Calculated properties

r²SCAN+rVV10 run on yttrium-doped HfO2 in the polar Pca2_1 phase, Y on 6.25% of cation sites with compensating V_O on 1.56% of O sites, (111) film, biaxial strain ε = +1%, one quasi-random cation arrangement in a Hf30Y2O63 cell finished: ECN of Y = 6.4
r²SCAN+rVV10 run on tetragonal (P42/nmc) HfO2 with Y on 3.12% of the cation sites and P on 3.12% of the cation sites, stress-free, one quasi-random Hf30YPO64 cell (remark: the tetragonal cell is distorted, and is tetragonal only on average) finished: ECN of Y = 7.8, average bond length of Y = 2.311 Å, ECN of Hf = 6.5, average bond length of Hf = 2.126 Å, ECN of P = 4.0, average bond length of P = 1.561 Å